First-principles data

formula & space group & system & functional & remark & result \\
\hline
sodium hafnium nitride (NaHf$_4$N$_5$) & I4/m, tetragonal & (001) slab & r²SCAN & - & work function 2.01 eV \\
barium erbium telluride (BaEr$_2$Te$_4$) & Pnma, orthorhombic & - & HSE & 4f levels left out & computed least direct gap 1.35 eV; computed band gap with spin-orbit coupling 1.12 eV \\
Ca$_2$MgAg$_3$ intermetallic & P2$_1$/m, monoclinic & - & r²SCAN & - & volume 23.8 Å³ per atom \\
Tl3(CO3)F & P21 & - & r2SCAN+rVV10 & - & net moment 0.00 μB per atom \\
TiTaC2 & R-3m & - & r2SCAN+rVV10 & - & bulk modulus 303 GPa \\
Co$_8$Ni$_{23}$In intermetallic & P4/mmm, tetragonal & - & r²SCAN & the magnetic order is undecided & net moment 1.00 μB per atom \\
wolframite-type MgMoO4 & P2/c & (010) surface & r2SCAN+U & - & surface energy 0.59 J/m² \\
rocksaline MgMoN$_2$ & - & - & r²SCAN & - & energy of formation -1.08 eV per atom \\